Simulation summary

| formula | symmetry | case | functional | remark | migration barrier for diffusion along [010] (without zero-point energy) [eV] | migration barrier for diffusion along [010] (with zero-point energy from r2SCAN) [eV] |
|---|---|---|---|---|---|---|
| orthorhombic NiSi | No. 62 | P interstitial migration, at rest P takes a site of Ni and pushes that atom out | RPBE on rescaled r²SCAN geometries | not checked against measurements; reaching this path from the most stable site may cost more | 1.45 | 1.44 |